Simulation summary

NaPb14GdTe24 (space group P1); r²SCAN+rVV10; density 7.55 g/cm³; energy above competing phases 89 meV/atom; cohesive energy 3.11 eV/atom
YbPtInGa (space group Pnma); r2SCAN meta-GGA; density 11.30 g/cm³; energy above competing phases 5 meV/atom
ZnSiP2 (space group P-4m2, No. 115); r2SCAN meta-GGA; density 3.42 g/cm³; energy above competing phases 48 meV/atom; cohesive energy 3.58 eV/atom [observed: ZnSiP2 (I-42d): density 3.39 g/cm³ (X-ray)]
Zr2Tc2C3 (space group C2/m); PBE0; density 7.85 g/cm³; energy above competing phases 4 meV/atom
Cs18O5Te3 (space group P21/m); r2SCAN meta-GGA; density 3.48 g/cm³; energy above competing phases 20 meV/atom; cohesive energy 2.37 eV/atom; states at Fermi level 0.17 per eV per atom
TaNbO5 (space group Pnma, No. 62); r2SCAN meta-GGA; density 4.71 g/cm³; energy above competing phases 42 meV/atom; cohesive energy 7.03 eV/atom
Mg2CdS3 (space group P-3m1); r2SCAN meta-GGA; density 3.85 g/cm³; energy above competing phases 44 meV/atom; cohesive energy 3.56 eV/atom
MgRuSi (space group P4/nmm, No. 129); r2SCAN meta-GGA; density 5.10 g/cm³; energy above competing phases 11 meV/atom; cohesive energy 4.73 eV/atom; states at Fermi level 0.39 per eV per atom
D019 YAl3; r2SCAN meta-GGA; density 3.59 g/cm³; energy above competing phases -27 meV/atom; cohesive energy 4.19 eV/atom; states at Fermi level 0.34 per eV per atom [observed: YAl3 (hexagonal, high-temperature): density 3.6 g/cm³]
Pb9Bi8Te9 (space group Amm2, No. 38), no spin; r²SCAN+rVV10; density 8.67 g/cm³; cohesive energy 3.04 eV/atom
Ti2WNi (space group Fm-3m, No. 225); r2SCAN meta-GGA; density 9.68 g/cm³; energy above competing phases 81 meV/atom; cohesive energy 5.65 eV/atom; states at Fermi level 0.44 per eV per atom
Mg2Pd5Si (space group Pbam, No. 55); r2SCAN meta-GGA; density 8.65 g/cm³; energy above competing phases -46 meV/atom; cohesive energy 4.29 eV/atom; states at Fermi level 0.21 per eV per atom
MgHg2ZnSe4 (space group I-42m, No. 121); r²SCAN+rVV10; density 6.33 g/cm³; energy above competing phases 33 meV/atom; cohesive energy 2.64 eV/atom
V2Ga2C (space group P63/mmc, No. 194); r2SCAN meta-GGA; density 6.43 g/cm³; energy above competing phases -1 meV/atom; cohesive energy 4.99 eV/atom; states at Fermi level 0.51 per eV per atom
Ba2ZnN2 (space group I4/mmm, No. 139); r2SCAN meta-GGA; density 5.43 g/cm³; energy above competing phases -63 meV/atom; cohesive energy 3.64 eV/atom
CaTi2N3 (space group P-3m1, No. 164); r²SCAN+rVV10; density 4.61 g/cm³; energy above competing phases 0 meV/atom; cohesive energy 6.21 eV/atom; states at Fermi level 0.28 per eV per atom